Relaxed structures from a DFT study of the reaction O-H* + Cu(dmap)2 → O-Cu(dmap)* + Hdmap (first ligand exchange; dmap = 1-dimethylamino-2-propoxo) on hydroxylated α-Al2O3(0001), with 15.3 bridging OH per nm²

They can include metastable forms and reference structures, such as a clean host or a free molecule. Learned potentials proposed many of the starting structures, and made any amorphous part.

A slab (Al49C5CuH32NO85, net moment 1 μB), relaxed in r2SCAN+rVV10 with the first 35 atoms held:
173
Lattice="12.5758 0 0 -6.2879 10.891 0 0 0 25" pbc="T T F"
Al 0.001 0 6
Al 8.085 1.556 6
Al 3.594 3.112 6
Al -0.897 4.668 6
Al 7.187 6.224 6
Al 2.696 7.78 6
Al -1.796 9.335 6
O 11.002 0.59 6.137
O 1.299 1.069 6.137
O 3.871 1.453 6.137
O 6.511 2.146 6.137
O 9.383 2.625 6.137
O -0.621 3.009 6.137
O 2.019 3.702 6.137
O 4.892 4.181 6.137
O 7.464 4.565 6.137
O -2.472 5.258 6.137
O 0.401 5.737 6.137
O 2.972 6.121 6.137
O 5.612 6.814 6.137
O -4.091 7.293 6.137
O -1.519 7.677 6.137
O 1.121 8.369 6.137
O 3.994 8.848 6.137
O 6.565 9.233 6.137
O -3.37 9.925 6.137
O -0.498 10.404 6.137
O 2.074 10.789 6.137
Al 5.391 1.038 7.002
Al 0.899 2.594 7.002
Al 8.984 4.149 7.002
Al 4.492 5.705 7.002
Al 0.001 7.261 7.002
Al -4.491 8.817 7.002
Al 3.594 10.373 7.002
Al 2.695 0.519 7.28
Al 10.779 2.074 7.28
Al 6.288 3.631 7.281
Al 1.799 5.187 7.28
Al -2.695 6.744 7.279
Al 5.389 8.299 7.283
Al 0.9 9.854 7.282
O 4.276 0.067 8.281
O 6.79 0.561 8.279
O 9.601 0.935 8.284
O -0.217 1.617 8.281
O 2.297 2.11 8.274
O 5.107 2.491 8.282
O 7.869 3.177 8.282
O 10.379 3.672 8.274
O 0.614 4.041 8.276
O 3.377 4.729 8.279
O 5.89 5.227 8.279
O 8.697 5.602 8.276
O -1.115 6.289 8.277
O 1.399 6.782 8.277
O 4.208 7.156 8.279
O 6.969 7.847 8.28
O -3.091 8.34 8.276
O -0.282 8.713 8.277
O 2.479 9.403 8.281
O 4.992 9.897 8.285
O -4.775 10.267 8.281
Al -0.897 4.665 9.139
Al 7.186 6.225 9.148
Al -1.793 9.334 9.148
Al 8.089 1.554 9.152
Al 3.59 3.106 9.156
Al 2.696 7.781 9.159
Al -6.286 10.886 9.16
Al 5.391 1.041 9.612
Al 0.887 2.584 9.597
Al 8.977 4.151 9.606
Al 4.49 5.711 9.611
Al 0.002 7.26 9.61
Al -4.497 8.822 9.612
Al 3.596 10.371 9.623
O -0.646 3.222 10.449
O 8.364 0.126 10.469
O 11.188 0.485 10.494
O 1.114 0.963 10.464
O 3.879 1.684 10.468
O 6.694 2.042 10.469
O 9.194 2.528 10.474
O 2.2 3.57 10.456
O 4.699 4.092 10.479
O 7.465 4.795 10.461
O -2.296 5.157 10.457
O 0.21 5.624 10.46
O 2.966 6.329 10.454
O 5.798 6.702 10.471
O 8.306 7.193 10.458
O -1.517 7.904 10.459
O 1.306 8.25 10.466
O 3.801 8.74 10.469
O 6.561 9.456 10.471
O -3.183 9.816 10.468
O -0.679 10.301 10.466
Al 2.7 0.525 11.365
Al 10.763 2.073 11.409
Al 6.292 3.647 11.383
Al 1.819 5.172 11.371
Al -2.689 6.756 11.381
Al 5.373 8.285 11.422
Al 0.911 9.845 11.385
Al 8.048 1.581 11.723
Al 3.592 3.18 11.744
Al -0.953 4.709 11.692
Al 7.183 6.261 11.713
Al 2.677 7.771 11.741
Al -1.81 9.36 11.72
Al 6.274 10.888 11.737
H 0.548 3.157 12.305
O 0.583 4.115 12.515
O 6.935 0.44 12.613
H 4.859 0.587 12.634
O 9.579 1.124 12.602
O -0.383 1.558 12.58
O 5.134 2.673 12.573
O 7.661 3.113 12.63
O -2.039 3.566 12.618
H 8.42 3.721 12.642
O 6.053 5.14 12.613
O 8.72 5.774 12.564
O -1.309 6.211 12.62
O 1.505 6.634 12.585
H -0.542 6.809 12.646
O 4.206 7.354 12.617
O 6.784 7.772 12.618
O -2.93 8.227 12.611
H 7.523 8.402 12.64
O -0.273 8.877 12.564
O 2.266 9.305 12.625
O 5.125 9.77 12.606
O -4.752 10.441 12.572
O -2.201 10.885 12.628
O 2.504 1.979 12.653
O 3.052 4.598 12.698
H 4.382 6.403 12.697
H 3.04 9.891 12.672
H 7.35 0.147 13.428
H 3.016 1.572 13.362
H 5.314 3.01 13.449
H 6.481 4.863 13.427
H 1.911 6.35 13.409
H -2.521 7.936 13.429
H 9.684 1.471 13.488
H -0.212 1.773 13.512
H -1.652 3.423 13.489
H 8.875 6.057 13.464
H -0.092 9.127 13.469
H 5.382 9.393 13.451
H -4.591 10.711 13.476
Cu 1.822 3.869 13.99
H 4.602 4.715 14.896
O 0.5 2.888 14.954
H 4.564 2.983 15.324
C 4.273 3.987 15.639
N 2.813 4.049 15.741
H 2.845 6.143 15.651
H 2.756 2.021 16.192
C 0.761 2.796 16.316
C 2.42 5.361 16.281
H 1.335 5.451 16.286
H 0.751 0.643 16.364
C 2.27 2.934 16.549
H 4.744 4.196 16.608
H 11.764 1.387 16.724
C 0.264 1.473 16.882
H 0.251 3.61 16.87
H 2.798 5.485 17.305
H 2.522 3.072 17.611
H 0.464 1.386 17.954
